Computed values

| Crystal | Space group | Case | Functional | Remark | Result |
|---|---|---|---|---|---|
| stannite SnZnCu$_2$S$_4$ | - | Rh at the Sn position (RhSn), 1 in 5 | r²SCAN+rVV10 | - | ΔE$_{sub}$ 1.44 eV |
| CoRuScP$_2$(100) | I$\bar{4}$m2 | 5.7 Å film | MS0 | - | mean density of states in a window of roughly ±0.2 eV centred on E$_F$ 0.653 states/eV per atom |
| PdRbCsSe$_2$(010) | Imm2 | 11.4 Å film | DFT-r2SCAN | - | ionization potential (IP) 4.01 eV |
| Rh$_2$Si(100) | Pnma | 10.7 Å film | DFT-r2SCAN | - | mean density of states in a window of roughly ±0.2 eV centred on E$_F$ 0.732 states/eV per atom |
| CrLiRbO$_4$ | P6$_3$ | Hg at the Li position (HgLi), 1 in 6 | r²SCAN+rVV10 | - | ΔE$_{sub}$ 4.73 eV |
| TiCaSb$_2$(11$\bar{2}$0) | R3m | 6.0 Å film | DFT-PBEsol | - | WF 3.53 eV |
| YCa$_8$(001) | I4/mmm | 5.4 Å film | DFT-r2SCAN | doubtful | mean density of states in a window of roughly ±0.2 eV centred on E$_F$ 1.366 states/eV per atom |
| NiYMg$_2$(010) | Cmcm | 9.9 Å film | DFT-PBEsol | - | WF 3.05 eV |